| Compound | Space group | Case | Functional | Remark | Formation energy ΔEf with the Fermi level at the center of the bandgap [eV] |
|---|---|---|---|---|---|
| Bi2(SeO3)3 | P21/c | La on Bi's site, site 4e at 0.15 0.14 0.34, in the growth that favours it most | r2SCAN with HSE06 band edges | further charges may be stable | 0.11 |
| cubic MgZn3S4 | P-43m | Zn self-interstitial, at the defect's most favorable μ limit | r2SCAN with HSE06 band edges | further charges may be stable | 1.73 |
| rhombohedral MgCdTe2 | R3m | N atom occupying a Te lattice site, 3a site, fractional coordinates 0, 0, 0.37, growth limit where the defect forms most readily | r2SCAN+rVV10 with HSE06 band edges | - | 1.89 |
| orthorhombic Cs2Te2 | Pbam | As atom occupying a Te lattice site, at the defect's most favorable μ limit | r2SCAN+rVV10 with HSE06 band edges | - | 0.84 |
| tetragonal Ba4TiSb4 | P42/nmc | Sb self-interstitial, at the defect's most favorable μ limit | r2SCAN+rVV10 with HSE06 band edges | further charges may be stable | 1.58 |
| K3Zn2F7 | I4/mmm | Li on Zn's site, in the growth that favours it most | r2SCAN with HSE06 band edges | further charges may be stable | -1.58 |
| NaCl-type SrSe | - | La atom occupying a Sr lattice site, at the defect's most favorable μ limit | r2SCAN+rVV10 with HSE06 band edges | further charges may be stable | -0.82 |
| orthorhombic Sr2GaAlSe5 | Cmc21 | H in an interstitial position, at the defect's most favorable μ limit | r2SCAN+rVV10 with HSE06 band edges | further charges may be stable | 1.59 |
| monoclinic GaPoBr | P21/c | Nd atom occupying a Ga lattice site, at the defect's most favorable μ limit | r2SCAN+rVV10 with HSE06 band edges | - | 2.04 |
| orthorhombic AgAlO2 | - | Tb atom occupying an Ag lattice site, Δμ from equilibrium with the host's decomposition products | r2SCAN with HSE06 band edges | further charges may be stable | 1.69 |
| trigonal LaSiBO5 | P31 | Mg atom occupying a La lattice site, at the defect's most favorable μ limit | r2SCAN with HSE06 band edges | further charges may be stable | 0.89 |
| CdGaPS | R3m | P vacancy, in the growth that favours it most | r2SCAN with HSE06 band edges | further charges may be stable | 2.36 |
| 1T-ZrS2 | - | Al atom occupying a Zr lattice site, at the defect's most favorable μ limit | r2SCAN+rVV10 with HSE06 band edges | further charges may be stable | 1.07 |
| tetragonal AgMg2GaS4 | I-42m | Li atom occupying a Mg lattice site, at the defect's most favorable μ limit | r2SCAN with HSE06 band edges | further charges may be stable | 0.14 |
| orthorhombic BaSbO2Cl | Cmcm | Ba vacancy, at the defect's most favorable μ limit | r2SCAN with HSE06 band edges | further charges may be stable | 0.85 |
| monoclinic Cu3PSe3S | Cm | Cu self-interstitial, at the defect's most favorable μ limit | r2SCAN with HSE06 band edges | - | 1.35 |
| trigonal SnB2O3F2 | P31m | antisite F on the O sublattice, at the defect's most favorable μ limit | r2SCAN+rVV10 with HSE06 band edges | further charges may be stable | 1.22 |
| orthorhombic Cd2ZnTe2Se | Cmc21 | Zn vacancy, at the defect's most favorable μ limit | r2SCAN+rVV10 with HSE06 band edges | further charges may be stable | 0.96 |
| orthorhombic CuBSe2 | Pna21 | antisite B on the Se sublattice, 4a site, fractional coordinates 0.11, 0.14, 0.61, growth limit where the defect forms most readily | r2SCAN with HSE06 band edges | further charges may be stable | 2.06 |
| SrB2S4 | P21/c | Si on B's site, site 4e at 0.47 0.58 0.57, in the growth that favours it most | r2SCAN with HSE06 band edges | - | 1.15 |
| monoclinic K3PaSn2S6 | C2/m | antisite Sn on the K sublattice, Wyckoff site 4g, x = 0, y = 0.32, z = 0, growth conditions minimizing the defect's E_form | r2SCAN+rVV10 with HSE06 band edges | further charges may be stable | 0.51 |
| monoclinic YSiSe3 | P21/c | Se vacancy, 4e (0.28, 0.69, 0.93), under optimal growth conditions for forming this defect | r2SCAN with HSE06 band edges | further charges may be stable | 1.61 |
| orthorhombic Be2PN3 | Cmc21 | Li atom occupying a Be lattice site, at the defect's most favorable μ limit | r2SCAN with HSE06 band edges | further charges may be stable | 0.71 |
| tetragonal K2Na4Be2O5 | P42/mnm | O vacancy, 2a site, fractional coordinates 0, 0, 0, growth limit where the defect forms most readily | r2SCAN with HSE06 band edges | further charges may be stable | 1.35 |